Calculated properties

transition-state theory on optB88-vdW//r2SCAN+rVV10 predicts that the reaction [C8H20NSi]* + HfCl4 → Cl* + [C8H20NSi]HfCl3* at a full inhibitor layer of (tert-butyl)(dimethylamino)dimethylsilane (bound by SiMe2(tBu)(NMe2) → SiC8H20N* + ½ H2; 2.0 per nm²) on bare W(110) (1.48 nm² cell, gas at 10 Pa) (remark: not checked against measurements; an unconfirmed saddle; the product can fall back, so it assumes a further step that takes 1 s; with estimated vibrations) has a log10 of the net rate per site in s⁻¹, ignoring competing reactions (150 °C) of -20.2, a log10 of the net rate per site in s⁻¹, ignoring competing reactions (250 °C) of -19.0 and a log10 of the net rate per site in s⁻¹, ignoring competing reactions (350 °C) of -18.2. rev-vdW-DF2//r2SCAN+rVV10 predicts that the reaction [C4H9S]* + GaMe3 → Me* + [C4H9S]GaMe2 (GaMe3 = trimethylgallium) at a full inhibitor layer of butanethiol (bound by BuSH + OH* → C4H9S* + H2O; 3.3 per nm²) on amorphous HfO2 with 6.7 OH per nm² (1.19 nm² cell) (remark: not checked against measurements; from a constrained structure, not a true saddle; one patch of a glass that a learned potential made; the products lie above the transition state) has a transition-state energy (relative to the separated reactants) of 0.36 eV. optB88-vdW//r2SCAN+rVV10 gives the reaction RuCpEt(CO)2 → C9H9O2Ru* + H* (by C-H scission, with the H going to the surface's N; RuCpEt(CO)2 = dicarbonyl(cyclopentadienyl)(ethyl)ruthenium) on bare TiN(100) surface (in-plane cell area 1.16 nm²) (remark: not checked against measurements) a reaction energy (from the separated reactants to the adsorbed products) of -0.35 eV. transition-state theory on r2SCAN+rVV10 predicts that the reaction HfCp(OMe)3 → C8H13HfO3* + H* (by C-H scission; HfCp(OMe)3 = (cyclopentadienyl)trimethoxohafnium) on clean Cu(111) surface (surface cell area 0.88 nm², p = 10 Pa) (remark: this method missed its lab check on sticking probabilities; crowded by its periodic images) has a Arrhenius activation energy of the reaction from the adsorbed state (250 °C) of 1.00 eV, a log10 of the prefactor of the reaction from the adsorbed state in s⁻¹ (250 °C) of 12.9, a log10 of the rate constant of the reaction from the adsorbed state in s⁻¹ (250 °C) of 3.3, a log10 of the reverse rate constant in s⁻¹ (250 °C) of 3.4 and a log10 of the reaction probability per collision (250 °C) of -4.7. transition-state theory on r2SCAN+rVV10 gives the reaction Ru(EtCp)(dmpd) → RuC14H20* (in which its Ru-C bond parts; Ru(EtCp)(dmpd) = (2,4-dimethylpentadienyl)(ethylcyclopentadienyl)ruthenium) on amorphous MoO$_{3}$ with 4.1 OH/nm² (model of the native oxide on Mo) (surface cell area 1.46 nm², p = 10 Pa) (remark: this method missed its lab check on sticking probabilities; a spin crossing wasn't calculated; an approximate top, which may be no true saddle; an electron probably moves on adsorption; its electronic state is in doubt; one patch of a glass that a learned potential made; the adsorbed molecule is an ion; the path was followed in a higher electronic state; the product can fall back, so it assumes a further step that takes 1 s; with estimated vibrations) a log10 of the net rate per site in s⁻¹, ignoring competing reactions (150 °C) of -0.3, a log10 of the net rate per site in s⁻¹, ignoring competing reactions (250 °C) of -0.4, a log10 of the net rate per site in s⁻¹, ignoring competing reactions (350 °C) of -1.1 and a log10 of the net rate per site in s⁻¹, ignoring competing reactions (450 °C) of -2.8. r2SCAN+rVV10 gives the reaction C2H5O* → C2H4O + H* at a full inhibitor layer of ethanol (bound by EtOH → C2H5O* + ½ H2; 5.9 per nm²) on clean Mo(110) surface (in-plane cell area 1.54 nm²) (remark: this method missed its lab check on layers' densities and losses; the initial surface has a lower form) an activation barrier of 0.56 eV, a reaction energy (to the adsorbed products) of -0.20 eV and a reaction energy (to the separated products) of 1.56 eV. optB88-vdW//r2SCAN+rVV10 gives the reaction [C4H10O3Si]H* + MoCl5 → [C4H10O3Si]MoCl4* + HCl at a full inhibitor layer of butyltrihydroxysilane (bound by Si(nBu)(OH)3 + NH2* → SiC4H11O3* + NH3; 3.4 per nm²) on amorphous Si$_{3}$N$_{4}$ with 4.3×10¹⁴ cm⁻² NH$_{2}$ and 4.3×10¹⁴ cm⁻² NH (in-plane cell area 1.16 nm²) (remark: not checked against measurements; from a constrained structure, not a true saddle; its edge-sharing tetrahedra may be unusually reactive; one patch of a glass that a learned potential made; the slab has a lower form) a transition-state energy (relative to the separated reactants) of 0.15 eV. transition-state theory on r2SCAN+rVV10 predicts that MoCl5 adsorbed on a full inhibitor layer of aniline (bound by aniline → C6H6N* + ½ H2; 4.0 per nm²) on Ru(0001), with a quarter layer of O in hcp hollows (2×2) (1.76 nm² cell, gas at 10 Pa) (remark: not checked against measurements; each molecule is taken to wait as the bound ion; the adsorbed precursor is ionized, so this holds only at about one per cell; with estimated vibrations) has a log10 of the equilibrium fractional coverage by the intact molecule, ignoring reactions (400 °C) of -1.4. transition-state theory on HSE06-D3(BJ)//r2SCAN+rVV10 predicts that the reaction O-[C3H9Si]* + InMe3 → O-InMe2* + [C3H9Si]Me (InMe3 = trimethylindium) at a full inhibitor layer of (dimethylamino)trimethylsilane (bound by SiMe3(NMe2) + H* → SiC3H9* + C2H7N; 2.7 per nm²) on a-Al$_{2}$O$_{3}$ slab with 7.2 surface OH per nm² (surface cell area 1.11 nm², p = 10 Pa) (remark: not checked against measurements; one patch of a glass that a learned potential made; the slab has a lower form; with estimated vibrations) has a log10 of the net rate per site in s⁻¹, ignoring competing reactions (150 °C) of -15.6, a log10 of the net rate per site in s⁻¹, ignoring competing reactions (250 °C) of -12.8 and a log10 of the net rate per site in s⁻¹, ignoring competing reactions (350 °C) of -10.9. transition-state theory on HSE06-D3(BJ)//r2SCAN+rVV10 predicts that H2 adsorbed on a full inhibitor layer of trimethoxy(propyl)silane (bound by Si(nPr)(OMe)3 + H* → SiC5H13O2* + CH4O; 2.0 per nm²) on a-WO$_{3}$ surface (4.1 OH nm⁻²) representing the native oxide of tungsten (surface cell area 1.46 nm², p = 10 Pa) (remark: r2SCAN+rVV10 missed its lab check on layers' densities and losses; one patch of a glass that a learned potential made) has a log10 of the equilibrium fractional coverage by the intact molecule, ignoring reactions (250 °C) of -7.6. transition-state theory on r2SCAN+rVV10 predicts that the reaction O-H* + Ir(MeCp)(chd) → O-Ir(MeCp)(chd·H)* (Ir(MeCp)(chd) = (1,3-cyclohexadiene)(methylcyclopentadienyl)iridium) at a full inhibitor layer of (dimethylamino)trimethylsilane (bound by SiMe3(NMe2) + H* → SiC3H9* + C2H7N; 2.8 per nm²), less one molecule per cell, on a-SiO$_{2}$ slab with 4.1 surface OH per nm² (surface cell area 1.45 nm², p = 10 Pa) (remark: not checked against measurements; one patch of a glass that a learned potential made; the product can fall back, so it assumes a further step that takes 1 s; the slab has a lower form; with estimated vibrations) has a log10 of the net rate per site in s⁻¹, ignoring competing reactions (150 °C) of -22.5, a log10 of the net rate per site in s⁻¹, ignoring competing reactions (250 °C) of -21.2 and a log10 of the net rate per site in s⁻¹, ignoring competing reactions (350 °C) of -20.2. transition-state theory on r2SCAN+rVV10 gives (1-ethyl-1,4-cyclohexadiene)(ethylbenzene)ruthenium adsorbed on clean (001) surface of C54-TiSi$_{2}$ (in-plane cell area 1.57 nm²) (remark: not checked against measurements; the adsorbed molecule has a nearly broken bond; the slab has a lower form) a Arrhenius activation energy of molecular desorption (250 °C) of 3.42 eV, a log10 of the prefactor of molecular desorption in s⁻¹ (250 °C) of 17.9, a log10 of the rate constant of molecular desorption in s⁻¹ (150 °C) of -22.8, a log10 of the rate constant of molecular desorption in s⁻¹ (250 °C) of -15.0, a log10 of the rate constant of molecular desorption in s⁻¹ (350 °C) of -9.7 and a log10 of the rate constant of molecular desorption in s⁻¹ (450 °C) of -5.9. transition-state theory on HSE06-D3(BJ)//r2SCAN+rVV10 gives the reaction Ru(acac)2(CO)2 → Ru(acac)(CO)2* + acac* (opening one of the surface's Si-Si bonds; Ru(acac)2(CO)2 = bis(acetylacetonato)dicarbonylruthenium) on Si(100)-(2×1):H with one H per dimer atom (surface cell area 2.36 nm², p = 10 Pa) (remark: r2SCAN+rVV10 missed its lab check on sticking probabilities; a higher saddle may lie on the way; a lower path may exist; the saddle may be that of another motion; with estimated vibrations) a log10 of the rate constant of the reaction from the adsorbed state in s⁻¹ (250 °C) of -2.8. r2SCAN+rVV10 gives the reaction Ru(C5H5)* + H2 → RuH(C5H5)* + H* (with that H on an atom that held the fragment) on amorphous Ta2O5 with 4.7 OH per nm², carrying the product of O-H* + RuCp2 → O-Ru(C5H5)* + CpH (1.27 nm² cell) (remark: not checked against measurements; one patch of a glass that a learned potential made; the slab has a lower form) a transition-state energy (relative to the separated reactants) of 0.73 eV and a reaction energy (from the separated reactants to the adsorbed products) of -0.08 eV. rev-vdW-DF2//r2SCAN+rVV10 gives the reaction MoOCl4 → MoOCl3* + Cl* on clean c-TaN(100), distorted (in-plane cell area 1.54 nm²) (remark: r2SCAN+rVV10 missed its lab check on barriers; a bond of the adsorbed molecule is much longer than in the gas; a structure isn't fully relaxed; its electronic state is in doubt; other bonds change too; the ideal slab's distortion is peculiar to this cell) an activation barrier (from the adsorbed state) of 0.43 eV. transition-state theory on rev-vdW-DF2//r2SCAN+rVV10 gives the reaction Mo(PhEt)2 → Mo(PhEt)* + PhEt (Mo(PhEt)2 = bis(ethylbenzene)molybdenum) on hydrogen-terminated 4H-SiC(0001) surface with one H bonded to each topmost Si (surface cell area 0.98 nm², p = 10 Pa) (remark: this method missed its lab check on sticking probabilities; a lower path may exist; a structure isn't fully relaxed; crowded by its periodic images; on the hexagonally stacked one of this polytype's two terraces) a log10 of the net rate per site in s⁻¹, ignoring competing reactions (150 °C) of -19.4, a log10 of the net rate per site in s⁻¹, ignoring competing reactions (250 °C) of -15.9, a log10 of the net rate per site in s⁻¹, ignoring competing reactions (350 °C) of -13.4 and a log10 of the net rate per site in s⁻¹, ignoring competing reactions (450 °C) of -11.6.